Calculated properties

With r2SCAN meta-GGA, we obtain for the (100) surface of Gd2AlGe2 (C2/c) (ending in Gd over Ge) an average surface stress (fxx + fyy)/2 (positive in tension) of 2.0 N/m.

Calculations on a (100) slab of PbIn2S4 (No. 62) (Pb-terminated, with S beneath, from the bulk band edges) with HSE06 hybrid DFT yield a valence band maximum below the vacuum level of 5.7 eV.